Calculated properties

ferroelectric o-phase (Pca21) ZrO<sub>2</sub> (001) layer between two grounded Ti-terminated TiN (111) contacts, 8 cation planes thick, rock-salt TiN strained to fit the film, abrupt single-domain model, polarization counted from cubic fluorite, with 1/2 O added and 1/2 H added for each outermost cation at its top interface, at the bottom electrode / PBEsol on r2SCAN+rVV10 geometries (remark: the same calculation in r2SCAN+rVV10 missed its lab check; a band edge is near the Fermi level in r2SCAN+rVV10, so carriers may spill into the film; electrons in the film probably pin an interface's barrier; includes any change in the interface's bonding) / Δφ<sub>Bn</sub> on switching P from pointing toward the electrode to pointing away from it 0.50 eV
cluster of 6 In atoms on Si(111) with each top Si atom bonded to one CH<sub>3</sub>, lowest form found, unreacted with the surface / PBEsol (remark: the same calculation in r2SCAN+rVV10 missed its lab check) / energy released per atom when isolated adatoms aggregate into the cluster (positive if exothermic) 1.54 eV / detachment energy of one atom to an isolated adatom 2.44 eV / mean adsorption energy per atom relative to free atoms (positive = exothermic) 1.76 eV / dissociation energy into adsorbed 4-atom and 2-atom clusters 3.03 eV / dissociation energy into adsorbed 3-atom and 3-atom clusters 3.50 eV
SiHCl<sub>3</sub> on an a-Al<sub>2</sub>O<sub>3</sub> slab with a surface density of 7.2 F per nm², coverage 0.90 per nm², reacted: split into SiHCl2 (on O) and Cl (on Al), 1 Si-Cl bond opened / ωB97M-V//r2SCAN+rVV10 (remark: not checked against measurements; one small patch, and a learned potential made the glass; the surface is metastable, as it has a lower form; other products may be lower) / energy change on reactive adsorption of the gas-phase molecule (negative if exothermic) -1.34 eV
InGaZnO<sub>4</sub> (P2/m, monoclinic), complex of N incorporated on the O sublattice and an In vacancy defect, Ga and Zn ordered in rows, charge -1, spin 1/2, on the In site with 6 O at a mean 2.19 Å and the O site with 1 Ga and 3 In at a mean 2.15 Å, about C1 symmetry, nucleus: In with 6 O at 2.08 to 2.31 Å, 3.11 Å from the atom with the most spin / r2SCAN on HSE06 geometries (remark: this charge is never the stable one) / quadrupolar coupling constant C<sub>Q</sub> of ¹¹⁵In 170 MHz / atomic spin population (Voronoi partitioning) 0.003 electrons
monoclinic HfO<sub>2</sub>, complex of Ti incorporated on the Hf sublattice and a H interstitial, net spin 1 μB at charge 0 and 0 μB at charge -1, in a metastable form at charge 0 / HISS (remark: one charge is never the lowest (negative U); a lower electronic state was found; such values missed their lab check) / vertical optical ionization energy, electron to the conduction band, initial charge state -1 5.12 eV
Al2O3 on GaN(0001), O atom (bonded to 3 Al at 1.79 to 1.85 Å; 2.6 Å from the defect's centre; 1.1 Å into the amorphous Al2O3 from the interface at the N face (000-1) of GaN) at an N vacancy (charge +1; 0.9 Å into the GaN from the interface at the N face (000-1) of GaN) in a stack / HSE06 (remark: one small model of the interface; the glass has partly ordered) / ground-state IAO charge of O -0.88 e
zinc-blende GaAs (F-43m), interstitial Ta, charge +1, spin 1, about C3v symmetry, nucleus: Ga with 4 As at 2.44 to 2.48 Å, 4.75 Å from the atom with the most spin, mean of 3 alike / HSE06 (remark: the isotropic part lacks core polarization) / ⁶⁹Ga isotropic hyperfine coupling 5.48 MHz / axial hyperfine coupling constant b of ⁶⁹Ga (with A∥ = a + 2b) 0.28 MHz
amorphous Al<sub>2</sub>O<sub>3</sub> film on amorphous InGa<sub>3</sub>Zn<sub>2</sub>O<sub>8</sub>, O atom (bonded to 3 Al at 1.80 to 2.01 Å; 5.1 Å from the defect's centre; 3.2 Å into the amorphous Al2O3 from the interface) at an O vacancy (charge +2; 1.2 Å into the amorphous Al2O3 from the interface) in a stack / r2SCAN ΔSCF on HSE06 geometries (remark: atoms' shifts narrowly missed their lab check; one small model of the interface; includes a wider rearrangement of the stack; atoms move off their sites) / O 1s core-level shift with respect to the mean binding energy in the interior of a-Al<sub>2</sub>O<sub>3</sub> without the defect 0.44 eV
the gas-phase reaction Hf(MeCp)2(CH3)2 + HOSiH2OSiH2OH → Hf(OSiH2OSiH2OH)(MeCp)2(CH3) + CH4, path: direct proton transfer from the second OH; second reactant: a molecular model of a pair of neighbouring silanols; surface modeled: silica / PBE0-D3(BJ)//ωB97X-D3(BJ) (remark: not checked against measurements) / relative enthalpy ΔH of the singlet TS in step 1 of 2 at 298 K (separated reactants as zero) 5.2 kJ/mol
H2O/2OH defect from one additional water molecule in amorphous In-Ga-Zn-O (cation composition 1:4:1), Fermi level at the conduction band minimum, against water vapour / r²SCAN (remark: a learned potential made the glass; not checked against measurements, and a related check on crystals missed; without dispersion) / spread (standard deviation) of the formation energy across near-void sites, charge state 0, dissociated into two hydroxyls 0.33 eV / σ(E<sub>f</sub>) over sites next to voids, molecular form, q = 0 0.21 eV
Rh(Me-amd)(CO)2 adsorbed on Rh(111) precovered with 11.4 Al per nm², 1.57 nm² cell, Me-amd: N,N'-dimethylacetamidinate / rev-vdW-DF2 (remark: the surface itself rearranges; the layer rearranges into a higher form than its reference, and a lower one may exist; an adsorbed state may be short-lived; it may split as it lands; the layer has a lower arrangement that the search missed; the search may have missed a lower arrangement of the layer) / net adsorbate charge (Bader partitioning of the electron density) -3.30 e / work function change upon adsorption, ΔΦ -0.35 eV / harmonic ν<sub>max</sub> of the adsorbate 3015 cm-1
amorphous In-Zn oxide (In:Zn = 1:1), O atom (neighbours In at 2.04 Å (which has 5 O), In at 2.12 Å (5 O), In at 2.27 Å (6 O); 3.03 Å from the defect) at an O vacancy (charge +2; the missing O was bonded to 4 In; nearest metals In at 2.6 Å, In at 2.7 Å, In at 2.7 Å, In at 2.8 Å and Zn at 3.4 Å) / r2SCAN ΔSCF (remark: not checked against measurements; a learned potential made the glass; includes a lasting rearrangement of the glass; without the cell's charged background, about 0.2 eV higher per unit of positive charge) / O 1s chemical shift in binding energy, referenced to the average of all O sites in the defect-free film 0.23 eV